Calculated properties

Within DFT (r2SCAN), orthorhombic Ta2HfSi6 (100) (C222) is found to have a specific surface energy of 2.13 J m⁻².
The (10-14) surface of ScNbN2 (R-3m) was studied in DFT (r2SCAN), where its workfunction equals 2.66 eV.